Computed values

GFN1-xTB (tight binding) run on ZrNbSe4 (space group P2/m, no. 10), ε_[001] = +1.5%, uniaxial (remark: doubtful: it relaxed to a cell whose proportions differ from the given one's by over 8%) finished: density of states within about 0.2 eV of the Fermi energy = 1.244 states/eV per atom, energy relative to the unstrained structure = 0.985 meV per atom, uniaxial stress (+ tensile, − compressive) = 0.924 GPa
TPSS run on Ta3Ag (space group Cmmm, no. 65), at 8 gigapascals finished: density of states within about 0.2 eV of the Fermi energy = 0.793 states/eV per atom, average Fermi velocity = 4.047 10⁵ m/s
r2SCAN run on AuCu6In (space group P-6m2, no. 187) finished: density of states within about 0.2 eV of the Fermi energy = 0.217 states/eV per atom
HSEsol run on Mn8Ge (space group I4/mmm, no. 139), +1.6% (001) biaxial strain finished: density of states within about 0.2 eV of the Fermi energy = 0.530 states/eV per atom, energy relative to the unstrained structure = 5.614 meV per atom, ⟨σ∥⟩ (tension positive) = 4.897 GPa
r2SCAN run on SrPdTl (space group P-62m, no. 189) (remark: doubtful) finished: density of states within about 0.2 eV of the Fermi energy = 0.407 states/eV per atom
SCAN run on Pd3Sn4 (space group C2/m, no. 12) finished: density of states within about 0.2 eV of the Fermi energy = 0.338 states/eV per atom
LDA run on MgNbCu2 (space group Fm-3m, no. 225) finished: density of states within about 0.2 eV of the Fermi energy = 0.523 states/eV per atom, average Fermi velocity = 4.396 10⁵ m/s, G_VRH = 70.07 GPa, VRH-averaged elastic modulus E = 183.1 GPa, elastic stiffness constant C11 = 207.3 GPa, elastic stiffness constant C12 = 132.8 GPa
PBEsol run on RhNiAgIn3 (space group Amm2, no. 38), -2% (001) biaxial strain finished: density of states within about 0.2 eV of the Fermi energy = 0.412 states/eV per atom, ⟨σ∥⟩ (tension positive) = -4.316 GPa
PBEsol run on MnCo4Al5 (space group P4/mmm, no. 123) finished: density of states within about 0.2 eV of the Fermi energy = 0.483 states/eV per atom, spin polarization near the Fermi level = -16.96 %, largest atomic spin magnetic moment = 1.934 Bohr magnetons, MAE per atom (> 0 for easy axis) = 0.037 meV per atom, MAE density (easy axis if positive) = 0.515 MJ/m³, element-resolved orbital moment for the most magnetic element = 0.033 Bohr magnetons
HSE06 run on Pt3Al (space group Pm-3m, no. 221), -0.8% (110) biaxial strain finished: density of states within about 0.2 eV of the Fermi energy = 0.493 states/eV per atom, average Fermi velocity = 5.344 10⁵ m/s, energy relative to the unstrained structure = 2.100 meV per atom, ⟨σ∥⟩ (tension positive) = -3.321 GPa
HSE06 run on YLuSb (space group P4/nmm, no. 129) finished: density of states within about 0.2 eV of the Fermi energy = 0.543 states/eV per atom
TASK run on Ru4CuAl5 (space group P4/mmm, no. 123), ε_[100] = -3%, uniaxial finished: density of states within about 0.2 eV of the Fermi energy = 0.519 states/eV per atom
r2SCAN run on Ti2WRuN4 (space group P-6m2, no. 187) finished: density of states within about 0.2 eV of the Fermi energy = 0.526 states/eV per atom
HISS+SOC run on Zr4TiC4 (space group I4/m) finished: density of states within about 0.2 eV of the Fermi energy = 0.242 states/eV per atom
LDA run on In2B3N4As (space group Imm2, no. 44), (001) plane strained biaxially by +4.5%, remaining dimensions unchanged (remark: doubtful: the k-mesh, or the interpolation on it, may be too coarse) finished: density of states within about 0.2 eV of the Fermi energy = 0.242 states/eV per atom
WC run on Ta2CrCo (space group P4/mmm) finished: density of states within about 0.2 eV of the Fermi energy = 0.846 states/eV per atom, average Fermi velocity = 2.963 10⁵ m/s
vdW-DF-C09 run on CoCr2Se4 (space group C2/m, no. 12), (001) plane strained biaxially by +3%, remaining dimensions unchanged finished: density of states within about 0.2 eV of the Fermi energy = 0.424 states/eV per atom, spin polarization near the Fermi level = 68.61 %, largest atomic spin magnetic moment = 3.132 Bohr magnetons
r2SCAN run on Ta5VSi4 (space group P4/m, no. 83) finished: density of states within about 0.2 eV of the Fermi energy = 0.603 states/eV per atom
HSE06 run on Pd2Cd (space group C2/m, no. 12), at the lattice parameters of Pd2In finished: density of states within about 0.2 eV of the Fermi energy = 0.240 states/eV per atom
AM05+SOC run on HfTi2Al2N5 (space group R-3m, no. 166) finished: density of states within about 0.2 eV of the Fermi energy = 0.258 states/eV per atom
rVV10 run on Ba2CdPb7 (space group P-4m2, no. 115) finished: density of states within about 0.2 eV of the Fermi energy = 0.535 states/eV per atom
r2SCAN run on Pd3Au2Sn3 (space group R-3m, no. 166) (remark: doubtful) finished: density of states within about 0.2 eV of the Fermi energy = 0.403 states/eV per atom
PBEsol run on Mo2V2FeCoGa2 (space group P-4m2), on the lattice of Mo2Mn2FeCoGa2 finished: density of states within about 0.2 eV of the Fermi energy = 0.912 states/eV per atom, spin polarization near the Fermi level = -47.88 %, largest atomic spin magnetic moment = 1.142 Bohr magnetons
r2SCAN run on Mo3Cr5 (space group P4/mmm, no. 123) finished: density of states within about 0.2 eV of the Fermi energy = 0.618 states/eV per atom